Q: What does LDA on r2SCAN+rVV10 geometries give for a free-standing (211) film of 5 cation layers cut from antipolar orthorhombic (Pbca) ZrO2 (indexed on a 10.1 × 5.3 × 5.1 Å cell, at -3% biaxial strain, bare) (remark: not checked against measurements)?
A: The surface energy γ (mean of both faces, relative to the equally strained crystal) is 1.3 J m⁻², the excess energy over the strain-free bulk monoclinic polymorph (P21/c) is 399.9 meV per cation, the ΔE_bulk of the parent crystal at the same strain vs. the strain-free m-phase (P21/c) is 57.0 meV per cation and the absolute vacuum-level difference between the two surfaces is 0.00 eV.

Q: What does r2SCAN+rVV10 give for a free-standing (101) film of 3 cation layers cut from tetragonal (P42/nmc) Hf0.5Zr0.5O2 (indexed on a 3.6 × 3.6 × 5.2 Å cell, Hf and Zr in alternate planes, with 4 × (O replaced by 2 F) on each face per 45 Å² cell) (remark: not checked against measurements; it may have no barrier to the lower form; only metastable)?
A: The surface energy γ (mean of both faces, relative to the crystal and free HF and H2O at 0 K) is -0.7 J m⁻², the energy measured from bulk monoclinic (P21/c) and reservoirs of free HF and H2O at 0 K is -235.6 meV per cation, the ΔE above the lowest-energy configuration found for the same film is 178 meV per cation and the absolute vacuum-level difference between the two surfaces is 0.05 eV.